intermediate of the gas-phase ligand exchange Ti(CH3)2Cp2 + AlCl3 → Ti(CH3)2CpCl + AlCpCl2, singlet state, after bond formation but before bond cleavage; ωB97X-D3(BJ); titanium–carbon distance for the bond that the reaction cleaves 2.46 angstrom; Mayer bond index of the Ti-C bond that the reaction cleaves 0.56; aluminum–chlorine distance for the bond that the reaction cleaves 2.20 angstrom; Mayer bond index of the Al-Cl bond that the reaction cleaves 0.80; r(Ti–Cl) for the bond made in the reaction 2.53 angstrom; Ti–Cl Mayer BO (bond made in the reaction) 0.54